We ran r2SCAN on Ti6Rh5Au (Immm) and found that its states at the Fermi level per eV per atom of its element (Ti 3d) is 1.23, its states at the Fermi level per eV per atom of its element (Rh 4d) is 0.40 and its states at the Fermi level per eV per atom of its element (Au 5d) is 0.13.
When YMg14Cu (Amm2) is calculated with r2SCAN, the states at the Fermi level per eV per atom of its element (Y 4d) is 1.59 and the states at the Fermi level per eV per atom of its element (Cu 3d) is 0.078.